r2SCAN+rVV10 run on N-doped 180° (010) domain wall (N on the O site) in the polar orthorhombic Pca2_1 phase of HfO2, with the tetragonal pattern kept and the polar layers in register, at -2% biaxial strain across the polar axis, charge -1, defect at (0.25, 0.75, 0.25) of the non-polar parent's cell, 3-fold O site, one defect per 52 Å² of wall, wall moving with oxygen staying in its cation tetrahedron (remark: not checked against measurements) finished: energy barrier for moving the defect-free domain wall over the same wall area = 0.163 eV